Simulation summary

With r²SCAN+rVV10, we obtain for the etch step *Ru + *OH + HBr(g) → *Ru-Br + H2O(g) (HBr turning OH into H2O; once the site has reacted with 1 HBr) on Ru(0001), with a quarter layer of O in hcp hollows (2×2) (1.01 nm² cell) (remark: not checked against measurements; a better way to the gas may need less; other bonds change too; the reference surface relaxed to a lower form) a desorption energy of the product molecule of 0.45 eV. With r²SCAN+rVV10, we obtain for SiH3Cl adsorbed on amorphous SiO₂ film surface with an areal OH density of 4.1/nm² (1.45 nm² cell) (remark: one patch of a glass that a learned potential made; the slab has a lower form) a change in the surface-normal dipole moment per cell on adsorption, positive if its positive end is on the vacuum side of 0.01 e Å, a ΔZPE for adsorption of 0.03 eV and a molar entropy of adsorption (harmonic) at 250 °C and 1 bar of -133 J/(mol K). With ωB97M-V//r²SCAN+rVV10, we obtain for the reaction Si-H* + aniline → Si-NHPh* + H2 on 4H-SiC(0001) slab with every top-layer silicon atom terminated by one hydrogen atom (0.98 nm² cell) (remark: not checked against measurements; on the hexagonally stacked one of this polytype's two terraces) a ΔE_rxn (separated reactants → adsorbed products) of -0.48 eV, a reaction energy to the fully separated products, referenced to the separated reactants of -0.41 eV and a desorption energy E_des of the gas-phase product of 0.06 eV. Calculations on a parallel bilayer of PtSe2 on GaSe in AbbA AbC stacking (sites lettered from the bottom, anions in capitals, strained to a common lattice) with rev-vdW-DF2 (remark: not checked against measurements) yield a potential step ΔV (upper minus lower vacuum) of -88.8 mV. Calculations on the reaction Si-H* + SiHCl3 → Si-Cl* + SiH2Cl2 on Si(110), with one H on each top Si atom (1.25 nm² cell, gas at 10 Pa) with transition-state theory on rev-vdW-DF2//r²SCAN+rVV10 (remark: this method missed its lab check on sticking probabilities) yield an Ea(from adsorbed state, 250 °C) in the Arrhenius rate law of 1.78 eV, a decadic logarithm of the rate coefficient in s⁻¹ for reaction out of the adsorbed state at 250 °C of -5.3, a log10 of the rate constant of the reverse reaction in s⁻¹ at 250 °C of -5.8 and a log10 of the fraction of impinging molecules that react at 250 °C of -19.3. Calculations on H randomly substituted for N in W₂N (ditungsten nitride) in I4₁/amd (6.2 per 100 lattice sites, or 19% of the N sites, atoms at rest, averaged over directions) with LDA + Kubo-Greenwood on PBEsol geometries (remark: not checked against measurements) yield a residual electrical resistivity of 54.1 μΩ cm and a residual resistivity per unit defect concentration of 8.7 μΩ cm per % of sites. Calculations on gaseous MoCl4(OEt) (name: tetrachloro(ethoxo)molybdenum) with ωB97X-D3(BJ) yield a highest chlorine atomic spin population (Hirshfeld) of 0.07 and a Hirshfeld ρ_spin(OEt) of -0.02. With HSE06 ΔSCF on r²SCAN+rVV10 geometries, we obtain for a surface O atom (bonded to H and Zn, and to Sn of the adsorbate; donating an H bond to O; 0.5 Å above the adsorbate-free surface's top heavy atom) beside the adsorbed product of the step O-H* + Sn(NMe2)4 → O-Sn(NMe2)3* + HNMe2 on hydroxylated wurtzite ZnO(0001), with 5.6 bridging OH per nm² (coverage 0.92 per nm²) (remark: its lab check passed, but had no case like this; the slab has an unscreened polarization field; the slab's own field lowers the top's lines by roughly 0.2 eV against the substrate's; the product may have lower forms) an O 1s core-level binding energy (CLBE, from the surface's pre-adsorption vacuum level, aligned to one measured peak) of 534.45 eV and an O 1s binding energy shift relative to the substrate peak of 1.34 eV. With r²SCAN, we obtain for LuCuSn in P63/mmc (r2SCAN structure) a mean Fermi velocity vF of 6.50 ×10⁵ m/s. With a collision-limit estimate on CCSD(T)//PBE0-D3(BJ), we obtain for the gas-phase reaction In(NMe2)2 → In(NMe2) + NMe2 (remark: not checked against measurements; the program warned about an electronic state) a log10 of an upper bound on the high-pressure rate constant in s⁻¹ at 200 °C of 12.1. With r²SCAN, we obtain for an indium vacancy defect in InGaZnO₄ (IGZO) in P2/m (with its cations ordered, in its lowest form at each charge) (remark: a doubtful state; not checked against measurements) a relaxation volume ΔV_rel of the 0 charge state of 4.7 Å3. With r²SCAN, we obtain for Cr substituting for Ir at the (111) coherent twin boundary in Ir (iridium) in Fm3̄m (remark: not checked against measurements) a ΔE_seg (site adjacent to the fault plane, nearest position, negative = segregation favored) of -0.032 eV and an E_seg at the most stable site near the fault, negative for binding of -0.098 eV.